DFT results

When an ordered monolayer of the carboxylic acid C7H6O2 (R-COOH → RCOO* + H*, R = phenyl, H* on a surface anion) on bare tetragonal SrTiO3(001), TiO2-ended (surface density 2.2 molecules per nm², 2 in each cell) is calculated with optB88-vdW on rev-vdW-DF2 geometries (remark: this kind of calculation missed its lab check; such changes were mostly too negative), the change in work function on coating (the step in the vacuum level, with no band bending) is -1.18 eV.
When an ordered monolayer of the phosphonic acid C12H24F3O3P (R-PO(OH)2 → RPO3H* + H*, R = 12,12,12-trifluorododecyl, H* on a surface anion) on uncovered (110) surface of TiO2 with the rutile structure (surface density 2.61 molecules per nm², 1 in each cell) is calculated with r2SCAN+rVV10 on rev-vdW-DF2 geometries (remark: this kind of calculation missed its lab check; sensitive to the slab's thickness; such changes were mostly too negative), the change in work function on coating (the step in the vacuum level, with no band bending) is -0.89 eV.
We ran rev-vdW-DF2 on an ordered monolayer of the amine C12H27N (R-NH2 → RNH2*, R = dodecyl) on clean β-Ga2O3(010) (surface density 4.37 molecules per nm², 3 in each cell) (remark: this kind of calculation missed its lab check; such changes were mostly too negative; includes a rearrangement of the surface) and found that its change in work function on coating (the step in the vacuum level, with no band bending) is -2.53 eV.
We ran r2SCAN+rVV10 on rev-vdW-DF2 geometries on an ordered monolayer of the alkyne C12H5F17 (Si-H* + R-C≡CH → Si-CH=CHR*, R = 1H,1H,2H,2H-perfluorodecyl) on H-passivated Si(110) surface with one H per top-layer Si (surface density 3.19 molecules per nm², 2 in each cell) (remark: this kind of calculation missed its lab check; such changes were mostly too negative) and found that its change in work function on coating (the step in the vacuum level, with no band bending) is 0.26 eV.